Computed values

We ran HSE06 hybrid DFT on an O$_{\mathrm{i}}$ center in alpha-AlF$_3$ [R$\bar{3}$c] (Δμ$_i$ = 0 for all elements, relative to the elemental phases) (remark: a lower state may be missing; not checked against measurements) and found that its defect formation energy at mid-gap is 3.21 eV, its thermodynamically stable charge state at E$_F$ = E$_{VBM}$ + E$_g$/2 is 0.00 e, its defect formation energy of the +1 charge state for E$_F$ at the valence band edge is 1.21 eV, its defect formation energy of the 0 charge state for E$_F$ at the valence band edge is 3.21 eV and its defect formation energy of the -1 charge state for E$_F$ at the valence band edge is 9.44 eV. When Hf on C's site in C [Fd-3m] (with the pure elements as reservoirs) is calculated with rev-vdW-DF2 with HSE06 band edges (remark: not converged with the cell's size; not checked against measurements), the defect formation energy at mid-gap is 13.20 eV and the thermodynamically stable charge state at E$_F$ = E$_{VBM}$ + E$_g$/2 is 0.00 e. When interstitial As in beta-Ga2O3 [C2/m] (with the pure elements as reservoirs) is calculated with r2SCAN with HSE06 band edges (remark: a lower state may be missing; an unsure finite-size correction; not checked against measurements), the defect formation energy at mid-gap is 3.19 eV and the thermodynamically stable charge state at E$_F$ = E$_{VBM}$ + E$_g$/2 is 3 e. When a Zn$_{\mathrm{i}}$ center in alpha-Si$_3$N$_4$ [P31c] (Δμ$_i$ = 0 for all elements, relative to the elemental phases) is calculated with rev-vdW-DF2 with HSE06 band edges (remark: a lower state may be missing; not checked against measurements), the defect formation energy at mid-gap is 3.22 eV and the thermodynamically stable charge state at E$_F$ = E$_{VBM}$ + E$_g$/2 is 1 e. We ran r2SCAN+rVV10 with HSE06 band edges on a B$_{\mathrm{i}}$ center in triclinic Ge$_4$Se$_3$S [P$\bar{1}$] (ordered structure, atoms exchanged with the bulk elements) (remark: a lower state may be missing; not checked against measurements) and found that its defect formation energy at mid-gap is 2.06 eV and its thermodynamically stable charge state at E$_F$ = E$_{VBM}$ + E$_g$/2 is 1 e. When a Nb$_{\mathrm{Sn}}$ center in tetragonal rutile SnO$_2$ (Δμ$_i$ = 0 for all elements, relative to the elemental phases) is calculated with HSE06 hybrid DFT (remark: a hybrid suits this metal reservoir poorly; not checked against measurements), the defect formation energy at mid-gap is -4.48 eV, the thermodynamically stable charge state at E$_F$ = E$_{VBM}$ + E$_g$/2 is 1 e and the defect formation energy of the +1 charge state for E$_F$ at the valence band edge is -5.91 eV. When a Sr$_{\mathrm{Sn}}$ center in α-SnO (Δμ$_i$ = 0 for all elements, relative to the elemental phases) is calculated with HSE06 hybrid DFT (remark: an unsure finite-size correction; not checked against measurements), the defect formation energy at mid-gap is -3.07 eV, the thermodynamically stable charge state at E$_F$ = E$_{VBM}$ + E$_g$/2 is 0.00 e and the defect formation energy of the 0 charge state for E$_F$ at the valence band edge is -3.07 eV. When Mn on Si's site in GeSi3 [P-4m2] (an ordered alloy, on the 2g site with 2 Si + 2 Ge neighbours at a mean 2.38 Å, with the pure elements as reservoirs) is calculated with r2SCAN with HSE06 band edges (remark: not checked against measurements), the defect formation energy at mid-gap is 1.76 eV and the thermodynamically stable charge state at E$_F$ = E$_{VBM}$ + E$_g$/2 is 0.00 e.